Computed values

Formula & System & Method & Remark & Result \\
\hline
gaseous ReO2Me & name: methyldioxorhenium & CCSD(T)//ωB97X-D3(BJ) & - & vertical ionisation energy (VIE) 9.19 eV \\
gaseous SbF & name: antimony monofluoride & ωB97M-V//ωB97X-D3(BJ) & not checked against measurements & vertical ionisation energy (VIE) 8.63 eV; IE_ad 8.57 eV; vertical electron affinity 1.22 eV; electron affinity (adiabatic) 1.31 eV; anion vertical electron detachment energy (VEDE) 1.37 eV \\
gaseous CrO2F2 & name: difluorodioxochromium & ωB97M-V//ωB97X-D3(BJ) & not checked against measurements; unsure, as CCSD(T) disagrees; the double hybrid and the other functionals disagree; spin-contaminated & vertical ionisation energy (VIE) 12.87 eV; IE_ad 12.44 eV \\
gaseous SeO2F & name: fluorodioxoselenium & PBE0-D3(BJ)//ωB97X-D3(BJ) & not checked against measurements & vertical ionisation energy (VIE) 11.92 eV; IP_ad (cation rearranges during geometry optimization) 10.84 eV; vertical electron affinity 3.82 eV; anion vertical electron detachment energy (VEDE) 4.46 eV \\
gaseous WCp & name: (cyclopentadienyl)tungsten & ωB97M-V//ωB97X-D3(BJ) & not checked against measurements; a ground state's spin is unsure; a structure keeps a stray imaginary mode & vertical ionisation energy (VIE) 6.05 eV; vertical electron affinity 0.75 eV; electron affinity (adiabatic) 0.80 eV \\
gaseous P(CF3)2 & name: bis(trifluoromethyl)phosphorus & r2SCAN-D4//ωB97X-D3(BJ) & not checked against measurements & vertical ionisation energy (VIE) 10.74 eV; IP_ad (cation rearranges during geometry optimization) 8.49 eV; vertical electron affinity 2.33 eV; electron affinity (adiabatic) 2.66 eV; anion vertical electron detachment energy (VEDE) 2.86 eV \\
gaseous CF3 & name: trifluoromethyl radical & ωB97M-V//ωB97X-D3(BJ) & not checked against measurements & vertical ionisation energy (VIE) 10.96 eV; vertical electron affinity 0.56 eV; anion vertical electron detachment energy (VEDE) 3.05 eV \\
gaseous Ir(allyl) & name: (allyl)iridium & PBE0-D3(BJ)//ωB97X-D3(BJ) & not checked against measurements & vertical ionisation energy (VIE) 6.96 eV; IE_ad 6.94 eV; vertical electron affinity 0.70 eV; electron affinity (adiabatic) 0.75 eV; anion vertical electron detachment energy (VEDE) 0.74 eV \\
gaseous CFClBrI & name: bromochlorofluoroiodomethane & r2SCAN-D4//ωB97X-D3(BJ) & this method's mean absolute error is over its lab check's limit & vertical ionisation energy (VIE) 9.56 eV \\
gaseous CHFBr & name: bromofluoromethyl radical & CCSD(T)//ωB97X-D3(BJ) & not checked against measurements & vertical ionisation energy (VIE) 8.99 eV; vertical electron affinity 0.22 eV; electron affinity (adiabatic) 1.39 eV; anion vertical electron detachment energy (VEDE) 2.56 eV \\
gaseous SnCl3(OiPr) & name: trichloro(isopropoxo)tin & PBE0-D3(BJ)//ωB97X-D3(BJ) & not checked against measurements & vertical ionisation energy (VIE) 10.27 eV; vertical electron affinity 0.94 eV; electron affinity (adiabatic) 2.26 eV; anion vertical electron detachment energy (VEDE) 3.51 eV \\
gaseous SiF2I2 & name: difluorodiiodosilane & PBE0-D3(BJ)//ωB97X-D3(BJ) & - & vertical ionisation energy (VIE) 9.76 eV; IE_ad 9.66 eV \\
gaseous c-C5F8 & name: octafluorocyclopentene & r2SCAN-D4//ωB97X-D3(BJ) & this method's mean absolute error is over its lab check's limit & vertical ionisation energy (VIE) 11.16 eV; electron affinity (adiabatic) 0.99 eV \\
gaseous ZnMe2(NH3) & name: amminedimethylzinc & r2SCAN-D4//ωB97X-D3(BJ) & not checked against measurements & vertical ionisation energy (VIE) 8.30 eV; IE_ad 7.47 eV \\
gaseous SnF2 & name: tin difluoride & B2GP-PLYP-D3(BJ)//ωB97X-D3(BJ) & not checked against measurements & vertical ionisation energy (VIE) 11.37 eV; IE_ad 11.13 eV; vertical electron affinity 0.89 eV; electron affinity (adiabatic) 1.04 eV; anion vertical electron detachment energy (VEDE) 1.15 eV \\
gaseous RuOBr3 & name: tribromooxoruthenium & CCSD(T)//ωB97X-D3(BJ) & not checked against measurements & vertical ionisation energy (VIE) 9.39 eV; IE_ad 9.26 eV; vertical electron affinity 3.49 eV; electron affinity (adiabatic) 3.88 eV; anion vertical electron detachment energy (VEDE) 3.98 eV \\
gaseous GaO(OH) & name: hydroxooxogallium & PBE0-D3(BJ)//ωB97X-D3(BJ) & not checked against measurements & vertical ionisation energy (VIE) 10.03 eV; IE_ad 9.80 eV; vertical electron affinity 0.64 eV; electron affinity (adiabatic) 1.29 eV; anion vertical electron detachment energy (VEDE) 2.45 eV \\
gaseous RuH2Cl2 & name: dichlorodihydridoruthenium & ωB97M-V//ωB97X-D3(BJ) & not checked against measurements & vertical ionisation energy (VIE) 10.17 eV; IP_ad (cation rearranges during geometry optimization) 9.00 eV; vertical electron affinity 2.52 eV; electron affinity (adiabatic) 2.82 eV; anion vertical electron detachment energy (VEDE) 3.05 eV \\
gaseous CHF2CN & name: difluoroacetonitrile & ωB97M-V//ωB97X-D3(BJ) & - & vertical ionisation energy (VIE) 13.54 eV; IE_ad 13.00 eV \\
gaseous CF3SF5 & name: trifluoromethylsulfur pentafluoride & B2GP-PLYP-D3(BJ)//ωB97X-D3(BJ) & - & vertical ionisation energy (VIE) 13.85 eV; electron affinity (adiabatic) 1.41 eV \\
gaseous Ti(NEtMe)4 & name: tetrakis(ethylmethylamido)titanium & B2GP-PLYP-D3(BJ)//ωB97X-D3(BJ) & not checked against measurements & vertical ionisation energy (VIE) 7.21 eV; IE_ad 6.59 eV; electron affinity (adiabatic) 0.14 eV; anion vertical electron detachment energy (VEDE) 0.63 eV \\
gaseous MnOCl2 & name: dichlorooxomanganese & B2GP-PLYP-D3(BJ)//ωB97X-D3(BJ) & not checked against measurements; spin-contaminated & vertical ionisation energy (VIE) 10.98 eV; IP_ad (cation rearranges during geometry optimization) 10.00 eV; vertical electron affinity 3.30 eV; electron affinity (adiabatic) 3.84 eV \\
gaseous Si(NH2)(OMe)2 & name: amidodimethoxosilicon & PBE0-D3(BJ)//ωB97X-D3(BJ) & not checked against measurements & vertical ionisation energy (VIE) 7.61 eV; IE_ad 5.90 eV; vertical electron affinity 0.28 eV; electron affinity (adiabatic) 1.08 eV; anion vertical electron detachment energy (VEDE) 1.96 eV \\
gaseous SbHMe2 & name: hydridodimethylantimony & r2SCAN-D4//ωB97X-D3(BJ) & not checked against measurements & vertical ionisation energy (VIE) 8.66 eV; IE_ad 8.18 eV \\